DFT results

BN [F-43m, cubic], vacancy–carbon complex (Vac_B–C_N), charge -2, atom: N with 3 B at 1.47 to 1.49 Å, 1.7 Å from the defect; HSE06 ΔSCF on r2SCAN geometries (remark: such values missed their lab check); ΔEB(N 1s) relative to the perfect crystal: -3.62 eV
the gas-phase reaction [GaH2Et]2 → 2 GaH2Et; a collision-limit estimate on ωB97M(2)//PBE0-D3(BJ) (remark: not checked against measurements); upper-limit estimate of log10(k∞ / s⁻¹) at T = 200 °C: 8.1; upper-limit estimate of log10(k∞ / s⁻¹) at T = 300 °C: 10.2; upper-limit estimate of log10(k∞ / s⁻¹) at T = 400 °C: 11.6
BHF2(ads) → BHF(ads) + F(ads) on the Ir(211) surface; r2SCAN+rVV10//rev-vdW-DF2 (remark: not checked against measurements); energy of reaction with all species adsorbed separately: -0.07 eV
4H-CSi [P6_3mc, hexagonal], chromium substitutional on silicon (Cr_Si), 4H polytype, charge -2, spin 2, on the quasi-cubic site of Si, about C3v symmetry, nucleus: C with 3 Si at 1.81 to 1.83 Å and 1 Cr at 2.07 Å, 2.07 Å from the atom with the most spin, mean of 3 alike; DD-PBE0 on HSE06 geometries; ¹³C Fermi contact term a: -9.50 MHz; dipolar ¹³C hyperfine coupling constant T (A∥ = a_iso + 2T): -0.73 MHz; ∫(ρ↑ − ρ↓) dV over the atom's Voronoi cell: 0.025 electrons